First-principles data

Compound	Space group	Method	Result
Hf1 K3 S8 Sc3	No. 166	DFT (r2SCAN)	mean Bader charge (K) 0.82 e; mean Bader charge (Sc) 1.89 e; mean Bader charge (Hf) 2.28 e; mean Bader charge (S) -1.30 e
Ta2 Ti1	No. 136	DFT (r2SCAN)	mean Bader charge (Ti) 0.83 e; mean Bader charge (Ta) -0.41 e
Pu1 S3 Th2	No. 12	DFT (r2SCAN)	mean Bader charge (Th) 1.79 e; mean Bader charge (Pu) 1.38 e; mean Bader charge (S) -1.65 e
Ir1 Mg2 Rh1	No. 225	DFT (r2SCAN)	mean Bader charge (Mg) 1.60 e; mean Bader charge (Rh) -1.25 e; mean Bader charge (Ir) -1.95 e